{"formula": "fcc aluminum", "lab value": "Debye temperature = 385 K (calorimetric, fit at T near theta/2)", "xc": "PBEsol", "elastic Debye temperature [K]": 441.3}
{"formula": "W2S3Se", "sg": "P-3m1", "case": "ordering with P-3m1 symmetry, 5% of pairs unlike", "xc": "r2SCAN+D3(BJ)", "formation energy [eV per atom]": -0.88}
{"formula": "HfSeTe", "case": "two-dimensional crystal", "xc": "PBE", "work function [eV]": 4.73}
{"formula": "YSc2Ga2N5", "sg": "R3m", "xc": "PBE", "lowest optical phonon at the zone centre (negative if imaginary) [cm⁻¹]": 71.17}
{"formula": "BiNbSe4", "sg": "Cm", "xc": "PBE", "volume [Å³ per atom]": 28.3}
{"formula": "Ca3In", "sg": "Fm-3m", "xc": "revTPSS", "density of states within about 0.2 eV of the Fermi level [states/eV per atom]": 0.697, "mean Fermi velocity [10⁵ m/s]": 4.098}
{"formula": "ScInN2", "sg": "P4/mmm", "case": "+1% axial strain in the [110] direction", "xc": "WC", "calculated band gap [eV]": 0.40}
{"formula": "LiLaCdAs2", "sg": "Pmmm", "case": "lattice fixed to that of LiLaCdP2", "xc": "PET-OMat-S (machine-learned potential)", "remark": "without LO-TO splitting", "highest zone-center phonon [cm⁻¹]": 386}